LuY₃O₆ (space group C2), Zr substituting for Lu, position 2a, x/a = 0, y/b = 0.5, z/c = 0 by r2SCAN with HSE06 band edges → unpaired-spin count for q = +1 0.00, unpaired-spin count for q = 0 1, unpaired-spin count for q = -1 0.00
Ga₃AlO₆ (space group R3̄), native Ga interstitial by DD-RSH-CAM → (3+/+) defect level above the top of the valence band 5.94 eV, (3+/+) defect level below the bottom of the conduction band 0.82 eV